Calculated properties

When CSi5 (R32) is calculated with r2SCAN, the elastic modulus C33 is 251.2 GPa, the elastic modulus C44 is 63.96 GPa, the VRH Poisson's ratio is 0.191, the hardness (Vickers, empirical estimate) is 12.66 GPa, the vL (polycrystal) is 9.203 km/s and the transverse wave speed cT in a polycrystalline solid is 5.688 km/s. We ran r2SCAN on Nb2Au4Cd3 (P-3m1) and found that its elastic modulus C33 is 173.6 GPa, its elastic modulus C44 is 29.36 GPa, its VRH Poisson's ratio is 0.391, its vL (polycrystal) is 3.643 km/s, its transverse wave speed cT in a polycrystalline solid is 1.542 km/s and its θD from elastic constants is 196.2 K. We ran PBEsol on tetragonal cesium strontium phosphide CsSrP (P4/nmm, No. 129) (lattice fixed to that of CsCaP) and found that its elastic modulus C33 is 51.55 GPa, its elastic modulus C44 is 6.58 GPa, its VRH Poisson's ratio is 0.337, its vL (polycrystal) is 3.325 km/s, its transverse wave speed cT in a polycrystalline solid is 1.650 km/s and its θD from elastic constants is 170.9 K. When tetragonal Mg3ZnN2O (P4/mmm, No. 123) is calculated with HSE06, the elastic modulus C33 is 335.2 GPa, the elastic modulus C44 is 44.36 GPa, the VRH Poisson's ratio is 0.272, the vL (polycrystal) is 7.591 km/s, the transverse wave speed cT in a polycrystalline solid is 4.246 km/s and the θD from elastic constants is 630.3 K.